Simulation summary

HfTi₂N₃(001) surface (Immm), 9.2 Å film by DFT-PBEsol => work function 3.34 eV
MoP4 (C2/c), (001) surface, 8.1 Å film by DFT-PBE (remark: doubtful: it includes the strain energy of another functional's geometry) => surface energy 1.03 J/m2
α-SnS(010) surface (Pnma), 10.1 Å film by DFT-PBE => mean distance to the nearest neighbour 2.558 Å, distance between the film's outermost nuclei 7.864 Å, shortest distance between two atoms 2.472 Å
Mo₃CP₂ (R32), molybdenum-site tantalum (TaMo), 16.7% Ta by DFT-PBEsol => lattice constant a 5.442 Å, lattice constant c 9.175 Å, mean distance from the doped site to its 6 nearest neighbours 2.403 Å, change in volume per atom 1.643 %